- Mg2STe (R3m), +1.5% biaxial strain in the (0001) plane: r2SCAN meta-GGA lattice constant a 4.333 Å, lattice constant c 20.88 Å, density 3.056 g/cm³, mean distance to the nearest neighbour 2.550 Å, shortest distance from Te to its first shell of neighbours 2.732 Å, longest distance from Te to its first shell of neighbours 2.789 Å